Task: estimate the DFT (r2SCAN) result for the zincblende BeSe (110) surface (F4̄3m, cubic).
Answer: surface energy σ 0.57 J m-2

Q: What does DFT (r2SCAN) give for the Zr₅N₄ (130) surface (I4/m, tetragonal)?
A: The surface energy σ is 1.65 J m-2.

Task: estimate the DFT (r2SCAN) result for the (111) surface of LiAlGe (F-43m) (remark: may be polar).
Answer: surface energy σ 0.98 J m-2

Q: What does DFT (r2SCAN) give for the InRh₂Sc (112̄0) surface (P6₃/mmc, hexagonal)?
A: The surface energy σ is 1.45 J m-2.

Q: What does DFT (r2SCAN) give for the defect chalcopyrite Al₂HgTe₄ (102) surface?
A: The surface energy σ is 0.39 J m-2.

Q: What does DFT (r2SCAN) give for the VB₃ (011̄2) surface (R3̄m, rhombohedral)?
A: The surface energy σ is 2.63 J m-2.

Q: What does DFT (r2SCAN) give for the Ga₃Rh₃Ge₄ (321) surface (Im3̄m, cubic)?
A: The surface energy σ is 1.30 J m-2.

Q: What does DFT (r2SCAN) give for the (031) surface of AlGe2Si2As (Imm2) (remark: may be polar)?
A: The surface energy σ is 1.26 J m-2.

Task: estimate the DFT (r2SCAN) result for the ordered Hg₀.₂₅Zn₀.₇₅Sb₂ (001) surface (P2₁, monoclinic).
Answer: surface energy σ 0.25 J m-2

Task: estimate the r2SCAN+rVV10 result for the ThSrAsN (100) surface (F4̄3m, cubic).
Answer: surface energy σ 0.60 J m-2

Q: What does DFT (r2SCAN) give for the Al₂GaAs₃ (132) surface (Imm2, orthorhombic)?
A: The surface energy σ is 0.81 J m-2.

Task: estimate the DFT (r2SCAN) result for the Co₂MnScSi₂ (101̄) surface (P2₁/m, monoclinic).
Answer: surface energy σ 1.72 J m-2

Task: estimate the DFT (r2SCAN) result for the (010) surface of NaAl(CN2)2 (Pbcn).
Answer: surface energy σ 0.62 J m-2

Q: What does DFT (r2SCAN) give for the (321) surface of Si4C3 (I213) (remark: may be polar)?
A: The surface energy σ is 2.17 J m-2.

Task: estimate the r2SCAN+rVV10 result for the (0001) surface of Y3ZrO6 (R-3) (remark: may be polar).
Answer: surface energy σ 1.27 J m-2

Q: What does DFT (r2SCAN) give for the (0001) surface of Cu4Zn5CoS10 (R3m)?
A: The surface energy σ is 0.42 J m-2.

Task: estimate the r2SCAN+rVV10 result for the OF (103̄) surface (C2/c, monoclinic).
Answer: surface energy σ 0.11 J m-2

Q: What does DFT (r2SCAN) give for the (210) surface of ScNiAs (F-43m) (no spin)?
A: The surface energy σ is 1.75 J m-2.

Task: estimate the r2SCAN+rVV10 result for the (110) surface of AgMgAuSiTe4 (I-4).
Answer: surface energy σ 0.44 J m-2

Task: estimate the DFT (r2SCAN) result for the Ir₂Ba₂LiKO₉ (213̄0) surface (P6₃/mmc, hexagonal).
Answer: surface energy σ 0.64 J m-2

Task: estimate the r2SCAN+rVV10 result for the (001) surface of GeS2 (P-4m2).
Answer: surface energy σ 0.14 J m-2

Task: estimate the DFT (r2SCAN) result for the Zn₂HgK₂GeTe₆ (110) surface (C2/c, monoclinic).
Answer: surface energy σ 0.23 J m-2

Q: What does r2SCAN+rVV10 give for the (010) surface of LiIn3GaP3TeS (Imm2)?
A: The surface energy σ is 0.75 J m-2.

Task: estimate the DFT (r2SCAN) result for the GaLaGeO₅ (201) surface (Pbam, orthorhombic).
Answer: surface energy σ 1.07 J m-2